Calculated properties

MnVO4 in Cmmm; PET-OMat-S (machine-learned potential); bulk elastic modulus 203 GPa